{"formula": "bare wurtzite ZnO(10-10)", "case": "reaction Zr(NMe2)4 → Zr(NMe2)3* + NMe2* (dissociative adsorption), 1.34 nm² cell", "xc": "r2SCAN+rVV10", "remark": "crowded by its periodic images; the saddle covers only a later part of the step", "TS distance between the Zr and O atoms that become bonded [Å]": 2.13, "TS distance between the N and Zn atoms that become bonded [Å]": 1.93, "TS bond length of the Zr–N bond that is cleaved [Å]": 2.97, "minimum possible magnitude of the imaginary frequency at the saddle point [cm⁻¹]": 42}